First-principles data

We ran r²SCAN on Y4Li2InGa [R-3m] (on the lattice of Y4Ag2InGa) and found that its density of states within about 0.2 eV of the Fermi level is 0.677 states/eV per atom. We ran GGA-PBEsol on tetragonal chromium monoboride [I41/amd] (pressurized to 5 GPa) and found that its density of states within about 0.2 eV of the Fermi level is 0.515 states/eV per atom. We ran MS2 on Ge3Pb4C3 [R3m] and found that its density of states within about 0.2 eV of the Fermi level is 0.352 states/eV per atom. We ran SG4 on NbWRuCu5 [Pmm2] (same cell size and shape as NbWRuCo5) and found that its density of states within about 0.2 eV of the Fermi level is 0.872 states/eV per atom. We ran LDA on MnMo7 [P4/mmm] ((100)-plane biaxial strain: +1.6%) and found that its density of states within about 0.2 eV of the Fermi level is 0.923 states/eV per atom, its spin polarisation near the Fermi level is 18.35 % and its largest spin moment on one atom is 0.736 μB. When Pt2ZnGe2 [P-3m1] (pressurized to 6 GPa) is calculated with GGA-PBEsol, the density of states within about 0.2 eV of the Fermi level is 0.420 states/eV per atom. When Ag5Au2 [I4/mmm] ((100)-plane biaxial strain: +1%) is calculated with r²SCAN (remark: doubtful: the k-mesh, or the interpolation on it, may be too coarse), the density of states within about 0.2 eV of the Fermi level is 0.228 states/eV per atom. When ordered In0.5Ga0.5As0.5Sb0.5 [Pmmn] (same cell size and shape as InAlAsSb) is calculated with GGA-PBEsol (remark: doubtful), the density of states within about 0.2 eV of the Fermi level is 0.414 states/eV per atom. We ran r²SCAN+rVV10 on La3Au2Sn4 [C2/m] and found that its density of states within about 0.2 eV of the Fermi level is 0.465 states/eV per atom. When MoMnFeZn [F-43m] (same cell size and shape as MoMnFeAl) is calculated with TM, the density of states within about 0.2 eV of the Fermi level is 0.891 states/eV per atom, the mean Fermi velocity is 1.715 10⁵ m/s, the spin polarisation near the Fermi level is -86.62 % and the largest spin moment on one atom is 0.979 μB. When Au2GaSn2 [Cmc21] is calculated with v2-sregTM, the density of states within about 0.2 eV of the Fermi level is 0.257 states/eV per atom. When orthorhombic nickel monogermanide ((001)-plane biaxial strain: -1%) is calculated with r²SCAN, the density of states within about 0.2 eV of the Fermi level is 0.286 states/eV per atom and the mean in-plane stress, positive in tension is -2.748 GPa.